Task: estimate the r²SCAN result for Sc3Cu2In3 [P-62m].
Answer: ⟨V_Bader⟩(Sc) 12.0 Å³, ⟨V_Bader⟩(Cu) 20.6 Å³ and ⟨V_Bader⟩(In) 26.8 Å³

Q: What does r²SCAN give for SrAlSi [P63/mmc]?
A: The ⟨V_Bader⟩(Sr) is 20.4 Å³, the ⟨V_Bader⟩(Al) is 15.3 Å³ and the ⟨V_Bader⟩(Si) is 39.0 Å³.

Task: estimate the r²SCAN result for V3MoCr2 [P4/mmm, tetragonal].
Answer: ⟨V_Bader⟩(V) 11.3 Å³, ⟨V_Bader⟩(Mo) 17.6 Å³ and ⟨V_Bader⟩(Cr) 14.1 Å³

Q: What does r²SCAN give for PtGa2Al8 [C2/m, monoclinic]?
A: The ⟨V_Bader⟩(Pt) is 38.4 Å³, the ⟨V_Bader⟩(Ga) is 23.9 Å³ and the ⟨V_Bader⟩(Al) is 12.9 Å³.

Q: What does r²SCAN give for La3PdIn11 [P4/mmm, tetragonal]?
A: The ⟨V_Bader⟩(La) is 23.6 Å³, the ⟨V_Bader⟩(Pd) is 21.9 Å³ and the ⟨V_Bader⟩(In) is 27.0 Å³.

Task: estimate the r²SCAN result for Sr4In2Ga [R-3m].
Answer: ⟨V_Bader⟩(Sr) 24.8 Å³, ⟨V_Bader⟩(In) 61.0 Å³ and ⟨V_Bader⟩(Ga) 38.4 Å³

Task: estimate the r²SCAN result for LiAc2Pt4Si3 [P-4m2, tetragonal].
Answer: ⟨V_Bader⟩(Li) 3.2 Å³, ⟨V_Bader⟩(Ac) 22.9 Å³, ⟨V_Bader⟩(Pt) 25.0 Å³ and ⟨V_Bader⟩(Si) 14.1 Å³

Task: estimate the r²SCAN+rVV10 result for KNaTiBr6 [P312, trigonal].
Answer: ⟨V_Bader⟩(K) 22.1 Å³, ⟨V_Bader⟩(Na) 9.3 Å³, ⟨V_Bader⟩(Ti) 9.2 Å³ and ⟨V_Bader⟩(Br) 40.6 Å³

Q: What does r²SCAN give for CaPd3 [R-3m, rhombohedral]?
A: The ⟨V_Bader⟩(Ca) is 13.5 Å³ and the ⟨V_Bader⟩(Pd) is 19.9 Å³.

Task: estimate the r²SCAN result for Zr3Cu4 [I4/mmm, tetragonal].
Answer: ⟨V_Bader⟩(Zr) 16.4 Å³ and ⟨V_Bader⟩(Cu) 16.1 Å³

Task: estimate the r²SCAN result for BaCaAu2 [Amm2, orthorhombic].
Answer: ⟨V_Bader⟩(Ba) 27.8 Å³, ⟨V_Bader⟩(Ca) 16.6 Å³ and ⟨V_Bader⟩(Au) 37.0 Å³

Q: What does r²SCAN give for CaMg [Pm-3m]?
A: The ⟨V_Bader⟩(Ca) is 18.4 Å³ and the ⟨V_Bader⟩(Mg) is 44.3 Å³.